When a Pb(In) center in indium monoxide (I4/mmm, tetragonal) (x_Pb = 10%) is calculated with Hartree-Fock (remark: doubtful), the calculated widest gap in the density of states around EF is 5.844 eV.
When a Sb(Ga) center in alpha-silver gallium oxide (1 out of 7) is calculated with r2SCAN meta-GGA, the calculated widest gap in the density of states around EF is 0.518 eV and the calculated energy separation between the highest filled and lowest empty states is 0.000 eV. Measurements on undoped AgGaO2 (α, delafossite, R-3m) find a band gap of 2.38 eV.
When the (11-20) surface of In4P3As (P3m1) (6.3 Å film) is calculated with HSE06 hybrid DFT, the electron affinity χ is 3.97 eV.
We ran GGA-PBEsol on a neutral Cᵢ center in TiNb₃Hf₃C₇ (Cm, monoclinic) (42-atom simulation cell) and found that its DOS near EF (about ±0.4 eV) is 0.262 states/eV per atom.